DFT results

compound  case  functional  remark  result
a bilayer of GaSe-type Ga2SSe (Se-Ga-Ga-S from the bottom) on HfS2 midway between AbC AbbA and AbC BccB stacking  sites lettered from the bottom, anions in capitals, strained to a common lattice  r2SCAN+rVV10  not checked against measurements  energy relative to AbC AbbA stacking 16.58 meV per unit cell; interlayer separation measured between the facing planes of atoms 3.294 Å; Δφ (electrostatic potential in vacuum, above minus below) -167.9 mV
monolayer AlSe (GaSe type) on monolayer PtSe2, parallel-stacked, AbC BccB  site order bottom to top, uppercase = anion, coherently strained layers  rev-vdW-DF2  not checked against measurements; sensitive to the choice of valence shells  energy relative to AbC AbbA stacking 4.91 meV per unit cell; interlayer separation measured between the facing planes of atoms 3.181 Å